First-principles data

| crystal | space group | case | theory | result | experiment |
|---|---|---|---|---|---|
| SiGe7 | P3m1 | - | GGA-PBE | elastic constant C44 40.49 GPa | - |
| Cu2AlGaO4 | No. 164 | - | SevenNet-l3i5+D3(BJ) (machine-learned potential) | elastic constant C44 29.78 GPa; Poisson's ratio (Hill average) 0.332; longitudinal speed of sound in a polycrystal 6.718 km/s; transverse speed of sound in a polycrystal 3.373 km/s; elastic Debye temperature 514.2 K | - |
| Zr8Al2C3N3 | No. 164 | - | MACE-MPA-0 (machine-learned potential) | elastic constant C44 110.0 GPa | - |
| Y2AlN3 | P-3m1 | at 10 GPa | PET-OMat-S (machine-learned potential) | elastic constant C44 119.5 GPa | - |
| Ba2CaWSe6 | I4/m | - | PET-MAD-S 1.6 (machine-learned potential) | elastic constant C44 4.33 GPa; Poisson's ratio (Hill average) 0.384 | - |
| Ge3Si3N8 | R-3m | - | PET-OMAD-S+D3(BJ) (machine-learned potential) | elastic constant C44 188.2 GPa; Poisson's ratio (Hill average) 0.193; Vickers hardness (empirical estimate) 31.51 GPa; longitudinal speed of sound in a polycrystal 9.978 km/s; transverse speed of sound in a polycrystal 6.155 km/s; elastic Debye temperature 974.8 K | - |
| Pt2NCl | P-4m2 | - | PET-OMAD-S (machine-learned potential) | elastic constant C44 7.14 GPa; Poisson's ratio (Hill average) 0.426 | - |
| silver | - | - | r²SCAN | elastic constant C44 45.16 GPa | C44 46.1 GPa (single crystal) |